Calculated properties

Task: estimate the r2SCAN+rVV10 result for the band of the Si-O stretch of OH bonded to Si (mixed with the bend of OH bonded to Si; the lower in wavenumber of 2 such; one mode per cell) at the reacting site after the step Hf-O-H* + SiH3(NiPr2) → Hf-O-SiH3* + HNiPr2 (earlier: HfCl4 binds at O-H and loses Cl as HCl, then H2O replaces the grafted group's Cl with OH, releasing HCl (three times)) on hydroxylated α-cristobalite SiO2(101) (single silanols, 4.9 OH/nm²) (cell area 1.6 nm²) (remark: not checked against measurements; the product may have lower forms).
Answer: infrared intensity (per cell, field normal to the surface) 27 km/mol